Calculated properties

When the reaction Co(tmeda)* → Co* + tmeda* on Si-terminated CoSi2(111) precovered with 2.7 Co per nm² (1.12 nm² cell, tmeda: tetramethylethylenediamine) is calculated with r²SCAN+rVV10//rev-vdW-DF2 (remark: the same calculation in rev-vdW-DF2 missed its lab check on clean surfaces' barriers; may include the slab's own magnetism; the barrier may be far too high, as the path may not begin at the reactant's lowest pose; the barrier may be far too high, as the top wasn't joined to the reactant; no saddle, as the path falls straight to the products), the energy of the proposed path's top above the adsorbed reactant is 1.10 eV and the energy of the proposed path's top above the separately adsorbed products is 1.08 eV. We ran r²SCAN on HSE06 geometries on the (Si_Hf + Al_Zr) complex in HfZrO4 (space group Pc) (polar orthorhombic phase, Hf and Zr in alternate (001) planes, charge 0, spin 1/2, about C1 symmetry, nucleus: O with 2 Hf at 2.00 to 2.21 Å and 1 Zr at 2.14 Å, 2.87 Å from the atom with the most spin) (remark: a lower, rearranged state exists; in a test radical the isotropic part was over 25% off the all-electron value) and found that its isotropic ¹⁷O hyperfine coupling a is -6.22 MHz and its axial ¹⁷O hyperfine coupling b (A∥ = a + 2b) is -5.03 MHz. We ran r²SCAN+rVV10 on a slab model of the orthorhombic Pca21 ZrO2 (001) surface (free-standing, 6 cation layers) (polar axis c, 1×2 cell, with 2 × (OH⁻ added on the positive face and H⁺ added on the negative face), doped with 1 N for O and 1 F for O per 53 Å² cell, dopants in the middle layers) (remark: not checked against measurements) and found that its mean number of cations bound to F is 3, its mean bond length of F is 2.300 Å, its mean Bader charge of F is -0.82 e, its mean number of cations bound to N is 4, its mean bond length of N is 2.140 Å and its mean Bader charge of N is -1.67 e. We ran transition-state theory on RPBE with PBEsol's prefactor on Ag/V(110), single adatom at a close-packed step (remark: the same calculation in r2SCAN+rVV10 missed its lab check on barriers) and found that its rate per path of hopping on the terrace (25 °C) is 1.5e+09 s⁻¹, its rate per path of hopping on the terrace (100 °C) is 5.9e+09 s⁻¹ and its rate per path of hopping on the terrace (250 °C) is 2.7e+10 s⁻¹.